First-principles data

We ran DD-PBE0 on HSE06 geometries on a defect pair of a Si-site vacancy and a P-for-Si substitution in zircon (ZrSiO4) (charge 0, spin 1/2, about Cs symmetry, nucleus: Si with 4 O at 1.62 to 1.64 Å, 3.38 Å from the atom with the most spin) and found that its atomic spin population (Voronoi partitioning) is 0.000 electrons.